First-principles data

HSE06 at r2SCAN's lattice run on GaAs (gallium(III) arsenide), (S(As) + Si(Ga)) complex, C3v-symmetric defect, net charge 0 finished: average distance between the defect S and its 3 neighbouring Ga atoms in a supercell of 64 lattice sites sampled at a single k-point = 2.346 Å, average distance between the defect Si and its 3 neighbouring As atoms in a supercell of 64 lattice sites sampled at a single k-point = 2.436 Å
LAK with a full core hole on r2SCAN geometries run on amorphous oxide with a metal composition of In:Ga:Zn = 2:1:1, O atom (neighbours Zn at 1.87 Å (which has 4 O), Ga at 1.95 Å (5 O), Zn at 2.07 Å (4 O), In at 2.28 Å (5 O); 2.17 Å from the defect) at an O vacancy (charge +2; the missing O was bonded to 1 In, 1 Ga and 2 Zn; nearest metals Zn at 1.9 Å, Ga at 2.0 Å, In at 2.0 Å, Zn at 2.7 Å and Zn at 3.7 Å) (remark: such values missed their lab check; a learned potential made the glass; includes a lasting rearrangement of the glass) finished: oxygen K-edge absorption threshold shift ΔE relative to the same atom in the absence of the defect = -0.96 eV, change in oxygen K-edge X-ray absorption centroid energy from that of the same atom without the defect = -0.23 eV
optB88-vdW//rev-vdW-DF2 run on reaction ZrCp2Cl2(g) + 2 SiH3N(CH3)2(g) → ZrSi2(s) + 6 C2H4(g) + 2 HCN(g) + 2 HCl(g) (remark: this method missed its lab check, putting depositions too far uphill) finished: electronic energy change of the reaction, ΔE = 8.50 eV, reaction Gibbs energy at 200 °C with all gaseous species at partial pressures of 1 bar = 3.05 eV, reaction Gibbs energy at 300 °C with all gaseous species at partial pressures of 1 bar = 1.99 eV, reaction Gibbs energy at 400 °C with all gaseous species at partial pressures of 1 bar = 0.93 eV
TASK on r2SCAN+rVV10 geometries run on 2H-WSe2 (P63/mmc) with Cl on 2.08% of the Se sites (6.7×10²⁰ cm⁻³), bulk layered crystal, periodic array of neutral dopants, at the undoped r2SCAN+rVV10 lattice, no spin-orbit coupling (remark: the same calculation in HSE06 missed its lab check) finished: c-axis electron conductivity mass of the pristine host under equivalent rigid-band n-type doping = 0.722 m_e, conductivity effective mass perpendicular to c (pristine host, rigid-band model, same electron density) = 0.514 m_e